Calculated properties

fluorinated MgO(111), with 13.1 bridging F per nm², recoil ejection of Mg from the surface, Mg launched straight out along the surface normal, E_recoil = 16.58 eV, 3×Mg-O + 3×Mg-F bonds, 0.96 Å under the highest atom, A = 0.91 nm², T = 0 K, one run by r2SCAN molecular dynamics => upward displacement of the Mg atom at 37.94 fs 3.58 angstrom, upward displacement of the Mg atom at 45.22 fs 4.02 angstrom, upward displacement of the Mg atom at 55.34 fs 4.55 angstrom, upward displacement of the Mg atom at 66.87 fs 5.09 angstrom, upward displacement of the Mg atom at 77.29 fs 5.53 angstrom